Computed values

r2SCAN predicts that the 121Sb Mössbauer spectrum of Nb3Sb2S6 (P63/mcm) has an isomeric shift of Sb referred to InSb of -5.19 mm/s, a nuclear quadrupole coupling constant of antimony of -12.66 mm/s, an EFG Vzz (Sb) of 28.9 ×10²¹ V/m² and a Sb-site field-gradient asymmetry parameter of 0.00.
r2SCAN predicts that Sc4NbN5 (Immm, no. 71) has an EFG Vzz (Nb) of 2.68 ×10²¹ V/m², a Nb-site field-gradient asymmetry parameter of 0.95, a magnitude of e²qQ/h at the Nb site of 20.8 MHz and a highest-frequency Nb NQR line of 3.20 MHz.
r2SCAN predicts that NbV2Fe3 (P4/mmm, no. 123) has a plasma frequency of 4.53 eV, a root mean square (RMS) electron velocity on the Fermi surface of 3.73 ×10⁵ m/s, an electrical resistivity times electron MFP of 9.59 ×10⁻¹⁶ Ω m², a minimum plasma energy ħω_p of 3.24 eV, a maximum Drude plasma frequency of 5.05 eV and a resistivity–mean free path product along the best axis of 7.92 ×10⁻¹⁶ Ω m².
r2SCAN gives La2Rh3Cu (R-3m, no. 166) an EFG Vzz (Cu) of -5.40 ×10²¹ V/m², a Cu-site field-gradient asymmetry parameter of 0.00, a magnitude of e²qQ/h at the Cu site of 28.7 MHz and a highest-frequency Cu NQR line of 14.4 MHz.
r2SCAN predicts that HfZrTiNiPd3As4 (Pm, no. 6) has a ρλ along the worst axis of 253 ×10⁻¹⁶ Ω m².
r2SCAN+rVV10 gives BaSn2O3 (C2/m) an electron mass parallel to the b-axis of 0.33 m0, an electron effective mass at 23° from c* of 0.91 m0 and an electron effective mass at 10° from [10−1] of 2.9 m0.
r2SCAN+U+rVV10 gives vanadium(III) chloride (VCl3) (P-1, no. 2) a band-gap shift per unit pressure of -55.1 meV/GPa, a theoretical volume deformation potential of the band gap aV of 1.01 eV, a theoretical hydrostatic deformation potential of the lowest direct gap (dE/d ln V) of 0.75 eV, a fractional change in magnetic moment per fractional change in volume of 0.07 and a bulk modulus of elasticity of 18.2 GPa.
r2SCAN+rVV10 gives AuIBr (P-1) a per-atom electron population of the occupied Au(5d) states of 9.5, a mean energy of the filled gold 5d states measured from the Fermi level of -3.91 eV, a per-atom electron population of the occupied I(5p) states of 5.1, a mean energy of the filled iodine 5p states measured from the Fermi level of -3.14 eV, a per-atom electron population of the occupied Br(4p) states of 5.4 and a mean energy of the filled bromine 4p states measured from the Fermi level of -3.16 eV.
r2SCAN predicts that Sc2CoAl4Ge2 (I4/mmm) has a ⟨V_Bader⟩(Sc) of 11.9 Å3, a ⟨V_Bader⟩(Co) of 32.4 Å3, a ⟨V_Bader⟩(Al) of 8.5 Å3 and a ⟨V_Bader⟩(Ge) of 30.4 Å3.
r2SCAN predicts that SrSnIrO6 (P-31c) has a B/G ratio of 2.29, a speed of sound (longitudinal) of 4.95 km/s, a shear wave velocity of 2.60 km/s, a Debye velocity of 2.91 km/s, a θ_Debye of 355 K and a minimum lattice thermal conductivity κ_min of 0.95 W/(m·K).
r2SCAN gives ThCr2Si2-type TbIr2Si2 a N_5d(EF) of Tb in states/(eV·Tb atom) of 0.59, a N_5d(EF) of Ir in states/(eV·Ir atom) of 0.31 and a N_3p(EF) of Si in states/(eV·Si atom) of 0.19.
r2SCAN predicts that C12H9CdCl2N3 (P-1, no. 2) has a r2SCAN band gap without spin-orbit coupling of 2.79 eV.
r2SCAN predicts that TaNb2Fe5B2 (P4/mbm) has a magnitude of e²qQ/h at the Nb site of 13.9 MHz, a highest-frequency Nb NQR line of 2.31 MHz, an EFG Vzz (B) of -0.28 ×10²¹ V/m², a B-site field-gradient asymmetry parameter of 0.24, a magnitude of e²qQ/h at the B site of 0.276 MHz and a highest-frequency B NQR line of 0.139 MHz.
r2SCAN+U predicts that Sr3MnO5 (I4/mcm) has a shear modulus of 47.9 GPa, a tensile modulus of 122 GPa, a Poisson ratio of 0.27, a mass density of 4.97 g cm⁻³, a bulk modulus of elasticity of 88.7 GPa and an AU of 0.05.
r2SCAN+rVV10 predicts that Sr2In2Bi2Sb (C2/m, no. 12) has a second-order elastic constant C11 of 72.6 GPa, a second-order elastic constant C12 of 9.0 GPa, a second-order elastic constant C13 of 21.2 GPa, a second-order elastic constant C22 of 58.1 GPa, a second-order elastic constant C23 of 24.7 GPa and a second-order elastic constant C33 of 58.2 GPa.
r2SCAN+U+rVV10 gives ZnV2Cl6 (C2/m) a minimum zinc–chlorine bond distance d_min of 2.46 angstrom and a minimum vanadium–chlorine bond distance d_min of 2.49 angstrom.
r2SCAN+rVV10 predicts that C9H14O5 (P21) has an electron mass parallel to the b-axis of 8.9 m0 and a me*[100] of 36 m0.
r2SCAN predicts that VMnCoIr (Pmmm, no. 47) has an interband contribution to ε2 at 0.5 eV of 57, an interband contribution to ε2 at 0.75 eV of 49, an interband contribution to ε2 at 1 eV of 39, an interband contribution to ε2 at 1.25 eV of 28, an interband contribution to ε2 at 1.5 eV of 25 and an interband contribution to ε2 at 2 eV of 29.
r2SCAN+U gives BaCu3Rh4O12 (Im-3, no. 204) an interband contribution to ε2 at 0.5 eV of 24, an interband contribution to ε2 at 0.75 eV of 8.9, an interband contribution to ε2 at 1 eV of 4.1, an interband contribution to ε2 at 1.25 eV of 2.1, an interband contribution to ε2 at 1.5 eV of 2.5 and an interband contribution to ε2 at 2 eV of 7.0.
r2SCAN gives MnCo2 (C2/m, no. 12) a saturation magnetization of 2.36 T and a DOS spin polarization at EF of -47 %.
r2SCAN+U predicts that Be3Mn4Si3O12Te (P-43n, no. 218) has a conduction-band density-of-states effective mass of 0.42 m0, a conduction-band effective DOS at 300 K of 6.7e+18 per cm³, an energy separation to the next conduction band of the same spin of 0.71 eV, a hole effective mass of 18 m0, an effective hole mass for density of states calculations of 15 m0 and an effective DOS Nv (T = 300 K) of 1.4e+21 per cm³.
r2SCAN gives YSc5Ni4 (P4/mmm) a cell volume per atom of 18 Å3/atom.
r2SCAN gives Ca2La3Rh2 (C2/m, no. 12) a real permittivity ε′ at 633 nm of -3.7 and an imaginary part of the dielectric function at 633 nm of 14.
r2SCAN gives Ti3Nb2B6 (Cmmm, no. 65) a real permittivity ε′ at 633 nm of 3.3 and an imaginary part of the dielectric function at 633 nm of 22.